crystal & symmetry & case & theory & remark & result \\
\hline
CrMg$_2$S$_8$Y$_3$ & R$\bar{3}$m & sulfur-site arsenic ($\mathrm{As_{S}}$) (next to 1 Mg and 3 Y), 1 in 16 & r²SCAN+rVV10 & doubtful & theoretical largest energy gap near the Fermi level 0.306 eV \\
wolframite-type MgWO4 & P2/c & Ir substituting for W, 1 in 8 & BLYP & doubtful: differences from other cells or methods may come from unequal k-meshes, smearings or other settings & maximum local spin moment 1.410 μB \\
CuSn$_2$ & - & film, in (001) orientation,, about 12 Å thick, with Sb for the outermost Sn & HSE12 & doubtful & DOS within ~0.2 eV of E$_F$ 0.217 states/eV per atom \\
MgSn$_2$Y & P4/mmm & magnesium-site lithium ($\mathrm{Li_{Mg}}$), 1 in 8 & r²SCAN+SOC & - & DOS within ~0.4 eV of E$_F$ 0.447 states/eV per atom \\
Ti2Ge & P-62m & (10-10) surface, 17.9 Å film & DFT (r2SCAN) & - & surface energy γ 2.28 J m-2 \\
double perovskite Ba$_2$CaO$_6$W & Fm$\bar{3}$m & (110) surface plane, 8.9 Å film & PET-OMAD-S (machine-learned potential) & - & surface energy γ 1.02 J m-2 \\
SnSiS2Te2 & P21 & - & r²SCAN+D3(BJ) & - & ρ 4.055 g/cm³; mean nearest-neighbor separation 2.314 Å; a 6.935 Å; lattice constant b 8.002 Å; angle between the a and c axes of the conventional cell 112.1 °; mean Si–neighbor distance (2 nearest neighbors) 2.133 Å \\
Ag$_4$As$_2$Ba$_3$Sb$_2$Sr & Cm & - & DFT (PBEsol) & - & formation energy per atom -0.78 eV atom⁻¹ \\
BiCLa$_2$Mg & P4/mmm & magnesium-site tin ($\mathrm{Sn_{Mg}}$), 1 in 6 & HSEsol & - & DOS within ~0.4 eV of E$_F$ 0.327 states/eV per atom \\
AuPdZr$_4$ & P4/mmm & (110) surface plane, 4.7 Å film & vdW-DF3-opt2 & - & work function 4.12 eV \\
Al$_2$BaPt$_2$ & I4/mmm & platinum-site palladium ($\mathrm{Pd_{Pt}}$), 10% Pd & hybrid DFT (HSE06) & - & DOS within ~0.4 eV of E$_F$ 0.387 states/eV per atom \\
AuHfPt$_2$ & - & film, in (110) orientation,, about 12 Å thick, with Cu for the outermost Au & DFT (r2SCAN) & - & theoretical electronic band gap 0.00 eV \\